Computed values

Task: estimate the r2SCAN+rVV10 result for Cs2PoS2 in Cmc21.
Answer: hole effective mass along c 0.97 m₀, mh* along a 1.5 m₀ and hole effective mass along the b axis 4.9 m₀